| formula | symmetry | system | functional | remark | result |
|---|---|---|---|---|---|
| tetragonal scheelite BiVO4 | - | phosphorus on the bismuth site (P_Bi), 1-in-4 replacement | DFT (LDA) | doubtful: it includes the strain energy of another functional's geometry | energy of substitution 2.52 eV |
| FePdNi6 | P-6m2 | manganese on the nickel site (Mn_Ni) (site 1 of 2), 1-in-18 replacement | DFT-r2SCAN | - | energy of substitution -0.57 eV |
| ScZrTaO6 | P42nm | (100) surface, 7.2 Å film | HISS+SOC | - | computed energy band gap 5.86 eV |
| AuAlClBr3 | P1 | - | rVV10 | - | K0 12 GPa |
| MgFe2O4 | P2/m | cadmium on the iron site (Cd_Fe), 1-in-8 replacement | DFT-r2SCAN | - | total magnetic moment per cell 4.001 μ_B; maximum local spin moment 3.850 μ_B |
| ZrW2Te6 | P-31m | - | r2SCAN+rVV10 | - | ΔEf -0.23 eV per atom |
| Hf2ZrSiC4(11-20) surface | P3m1 | 3.5 Å thick film | r2SCAN+SOC | doubtful: it includes the strain energy of another functional's geometry | E_surf 1.65 J/m2 |
| In2Ga2AlP4Sb | Pm | - | MACE-MPA-0+D3(BJ) (machine-learned potential) | - | longitudinal sound velocity vl (polycrystalline) 5.042 km/s; aggregate shear-wave velocity VS 2.580 km/s; θD from the mean sound velocity 298.9 K |
| Ta2MoRh9 | P4/mmm | neutral Mo vacancy, 48-atom cell, from the pure elements | MACE-MPA-0 (machine-learned potential) | - | defect formation energy 2.13 eV |
| ZrGaAl2 | I4/mmm | tin on the gallium site (Sn_Ga), 1-in-9 replacement | PET-MAD-S 1.6 (machine-learned potential) | - | energy of substitution 0.64 eV |
| W2Sb3 | C2/m | - | DFT-PBEsol | - | volume per atom 20.9 Å³ per atom |
| InGaAlAs3 | P3m1 | (11-20) surface, 10.3 Å film | DFT-r2SCAN | - | IP 5.28 eV |
| Ba3Al2Sn2 | - | slab cut parallel to the (100) plane, slab thickness of about 11 Å | DFT-PBEsol | - | electron work function 3.17 eV |
| ScMoB2 | Amm2 | (010) surface, 9.7 Å film | DFT-r2SCAN | - | average nearest-neighbor distance ⟨dNN⟩ 2.057 Å; height difference between the highest and lowest nuclei in the film 8.337 Å; minimum nearest-neighbour distance 1.733 Å |
| HfZr3Bi4 | Pmmn | neutral hafnium-on-zirconium antisite (Hf_Zr) (next to 6 Bi, 2 Hf and 2 Zr), 32 atoms/cell | rVV10 | - | N(E) within ~0.4 eV of EF 0.605 states/eV per atom |
| Na2TlNbO4(100) surface | I-42m | 8.8 Å thick film | MACE-MPA-0 (machine-learned potential) | - | E_surf 0.52 J/m2 |